Calculated properties

| formula | space group | system | theory | remark | result |
|---|---|---|---|---|---|
| MnFe3Ni2 | C2/m | (001) surface, 10.4 Å film | PBEsol | doubtful | mean distance to the nearest neighbour 2.437 Å; distance between the film's outermost nuclei 8.987 Å; shortest distance between two atoms 2.423 Å |
| Mg$_7$In$_2$Ga$_2$(1 0 0) surface | C2/m | 6.8 Å film | PBEsol | - | mean distance to the nearest neighbour 2.808 Å; distance between the film's outermost nuclei 5.457 Å; shortest distance between two atoms 2.726 Å |
| Ta4Ga2N | Pbam | (100) surface, 10.8 Å film | r2SCAN | - | mean distance to the nearest neighbour 2.286 Å; distance between the film's outermost nuclei 9.695 Å; shortest distance between two atoms 2.105 Å |
| VWFe$_2$ | - | (110) thin film, about 8 Å thick, with Mn for the outermost Fe | PBEsol | doubtful | mean distance to the nearest neighbour 2.435 Å; height between the outermost atoms 6.208 Å; distance from a replaced site to the nearest atom of the rest of the film 2.377 Å |
| Sc$_4$TiIn$_5$(1 1 0) surface | P4/mmm | 4.4 Å film | r2SCAN | - | mean distance to the nearest neighbour 3.020 Å; distance between the film's outermost nuclei 2.372 Å; shortest distance between two atoms 2.798 Å |
| La$_2$BiTe(0 0 1) surface | I4$_1$/amd | 9.7 Å film | r2SCAN | - | mean distance to the nearest neighbour 3.214 Å; distance between the film's outermost nuclei 6.947 Å; shortest distance between two atoms 3.105 Å |
| IrCo7Ni2 | C2/m | (100) surface, 12.5 Å film | PBEsol | - | mean distance to the nearest neighbour 2.408 Å; distance between the film's outermost nuclei 11.09 Å; shortest distance between two atoms 2.369 Å |
| Y$_2$ZrSb$_3$(1 0 0) surface | I4/mmm | 8.5 Å film | r2SCAN | - | mean distance to the nearest neighbour 2.947 Å; distance between the film's outermost nuclei 6.844 Å; shortest distance between two atoms 2.834 Å |